CaAl3Ge in I4mm; DFT (r2SCAN); theoretical density: 3.13 g/cc; energy above the convex hull of competing phases: 90 meV/atom; E_coh: 3.61 eV per atom; electronic density of states at the Fermi level N(EF): 0.47 per eV per atom
Ta3O7 in I-4m2; r²SCAN+rVV10; theoretical density: 8.03 g/cc; energy above the convex hull of competing phases: 76 meV/atom; E_coh: 7.49 eV per atom; electronic density of states at the Fermi level N(EF): 0.27 per eV per atom
orthorhombic lithium magnesium nitride; r²SCAN+rVV10; theoretical density: 2.44 g/cc; energy above the convex hull of competing phases: -64 meV/atom; E_coh: 3.55 eV per atom; vs experimental value: LiMgN (antifluorite type): density = 2.41 g/cm³
KTa2S4 in Pm; r²SCAN+rVV10; theoretical density: 5.55 g/cc; E_coh: 5.57 eV per atom; electronic density of states at the Fermi level N(EF): 0.287 per eV per atom